an N dangling bond (backed by three Ga) near the interface of Si3N4 on GaN(1-100) (1.1 Å into the GaN from interface 2) was studied in hybrid DFT (HSE06) (remark: one site in one model; this method failed its lab check on Si and SiC), where its thermodynamic charge-state transition energy (0/-1) from the valence band top of GaN equals 1.56 eV, its E_CBM(GaN) − ε(0/-1) equals 1.65 eV, its (0/-1) charge transition level above the a-Si3N4 VBM equals 0.55 eV and its E_C − E_t (0/-1, a-Si3N4) equals 3.89 eV.